DFT results

| Crystal | Symmetry | Functional | Rigidity modulus [GPa] | Modulus of elasticity [GPa] |
|---|---|---|---|---|
| AsMn2Te | I-42d | DFT-r2SCAN | 7 | 19 |
| Cs3Mo2O24S6Ti | P-1 | r²SCAN+U | 19 | 46 |
| FeIr5La4 | C2/m | DFT-PBEsol | 25 | 69 |
| Ba5O14Ta4 | Amm2 | DFT-r2SCAN | 55 | 146 |
| Hf4Nb4Sb4Si8Te4Tl | Cmmm | DFT-r2SCAN | 42 | 103 |
| Ca2N3Ta | Cmc21 | DFT-r2SCAN | 41 | 107 |
| NbMo2O6 | P42/mnm | DFT-r2SCAN | 91 | 240 |
| Ba3InN | Pm-3m | DFT-r2SCAN | 13 | 34 |
| CaSc2Se4 | R-3m | r²SCAN+rVV10 | 23 | 57 |
| Hf6N9Sc8 | R3m | DFT-r2SCAN | 109 | 269 |
| Sc2MgCu2 | P4/mbm | DFT-r2SCAN | 22 | 60 |
| Sr4AcAsSe4 | P21/m | r²SCAN+rVV10 | 32 | 80 |
| Bi13O24Tm3 | P1 | DFT-r2SCAN | 32 | 79 |
| YNiSb2 | P4/nmm | r²SCAN+U | 33 | 87 |
| As2Cd2Sr | Pnma | r²SCAN+rVV10 | 17 | 46 |
| CdCu2S4Si | I-42m | r²SCAN+rVV10 | 31 | 82 |
| BaCuS3Y | Cmcm | DFT-r2SCAN | 31 | 79 |
| Sr14Ni7O27 | P321 | DFT-r2SCAN | 57 | 147 |
| Li2O7Sn3 | P-1 | r²SCAN+rVV10 | 46 | 114 |
| SrGeOSe2 | P212121 | r²SCAN+rVV10 | 13 | 35 |
| Fe4Se9Sn | P-1 | r²SCAN+rVV10 | 61 | 148 |
| cadmium pyrovanadate | Fd-3m | r²SCAN+U | 98 | 253 |
| CMgNb2O2 | P-3m1 | DFT-r2SCAN | 116 | 294 |
| ordered Sn0.25Ge0.75O2 | Cmmm | DFT-r2SCAN | 131 | 331 |